First-principles data

| Compound | Space group | System | Theory | Remark | Average DOS within approximately ±0.4 eV of the Fermi level [states/eV per atom] |
|---|---|---|---|---|---|
| monoclinic TiPt2NiSi4 | Pm | - | DFT-PBEsol | doubtful: the average over energy may be far from the value at the Fermi level itself, and can even change the other way | 0.541 |
| monoclinic NiPdGeSi | Pm | 2 + 2 superlattice | DFT (r2SCAN) | - | 0.293 |
| HfZrC2 | P-6m2 | - | DFT (r2SCAN) | - | 0.166 |
| Ti4Ag2LiCu | P4mm | 1 + 1 superlattice | WC | - | 0.614 |
| Ti2PI | P-6m2 | - | DFT (LDA) | - | 0.712 |
| orthorhombic Ti2TaNbCu2Ru2 | Pmmm | 1 + 1 superlattice | DFT (r2SCAN) | - | 0.663 |
| cubic AgLi2Bi | Fm-3m | - | DFT-PBEsol | doubtful: the cell's symmetry or starting geometry may have kept it from a lower structure | 0.268 |
| tetragonal AlInB2Sb4 | P-4m2 | 2 + 2 superlattice | PBE+D3(BJ) | - | 0.123 |